Mg3Ni2Ga (111) (space group Fd-3m); DFT-r2SCAN (remark: on (111), next to Mg and Ni); barrier to splitting gaseous H2 in r2SCAN: 0.506 eV; energy of H2's fragments side by side in r2SCAN: -0.79 eV; transition-state energy for splitting H2 in r2SCAN: 0.51 eV
Cu8Mg4Ge4PTe15 (310) (space group Cm); DFT-r2SCAN; surface energy: 0.41 J/m²
CuAu-ordered CuGaSe2; DFT-HSE06; formation energy: -0.62 eV per atom; vs observed: CuGaSe2 (I-42d): formation enthalpy -316.6 kJ/mol
CdAlSbTe (space group Pmn21); DFT-r2SCAN; magnetic moment: 0.00 μB per atom